First-principles data

Within PBEsol, the point defect F_O (5-fold site) in orthorhombic lanthanum titanium trioxide (8.33% F) is found to have a density of electronic states g(E) within roughly 0.4 eV on either side of the Fermi level of 0.505 states/eV per atom.